At the HSE level, a neutral Mo vacancy (next to 2 Cr, 8 Ir and 2 Mo) in Mo2CrIr5 (Amm2) (32-atom cell) shows an electronic density of states near the Fermi level (within about 0.4 eV) of 0.533 states/eV per atom.
According to r²SCAN, the (100) surface of Ga2Al3As3Sb2 (I-4m2) (8.3 Å film) has a specific surface energy of 0.67 J/m².